{"formula": "α-cristobalite SiO2(101) with 4.9 single silanols per nm²", "case": "band of the Hf-O stretch of O bonded to Hf and Si (mixed with the symmetric Si-Cl stretch of Cl bonded to Si; skeletal bend at Si bonded to three Cl and O; one mode per cell) at the reacting site after the step Hf-O-H* + SiCl4 → Hf-O-SiCl3* + HCl (earlier: HfCl4 binds at O-H and loses Cl as HCl, then H2O replaces the grafted group's Cl with OH, releasing HCl (three times)), 1.6 nm² cell", "xc": "r²SCAN+rVV10", "remark": "the product may have lower forms", "mean bond distance of the stretching bonds [Å]": 1.968, "longitudinal Cartesian force constant between the bonded atoms [eV/Å²]": 16.9, "assigned motion's contribution to the vibrational band [%]": 40}